First-principles data

At the HSE06-D3(BJ) on r2SCAN+rVV10 geometries level, a bilayer of PtSSe (S-Pt-Se from the bottom) on GaS sliding from AbbA BaC to AbbA CbA stacking (sites lettered from the bottom, anions in capitals, strained to a common lattice) (remark: not checked against measurements) shows a change in the electrostatic potential offset (upper vacuum plateau minus lower) of -88.4 mV and a reversible 2D polarisation P⊥ (half the absolute change in perpendicular dipole moment per unit area) of 0.392 pC/m. According to HSE06-D3(BJ) on r2SCAN+rVV10 geometries, a bilayer of α-In2Se3-type Al2Se3 (fourfold side down) sliding from AbBcA BaAcB to AbBcA CbBaC stacking (bottom-up stacking notation, uppercase anions) (remark: not checked against measurements) has a change in the electrostatic potential offset (upper vacuum plateau minus lower) of -7.7 mV and a reversible 2D polarisation P⊥ (half the absolute change in perpendicular dipole moment per unit area) of 0.034 pC/m.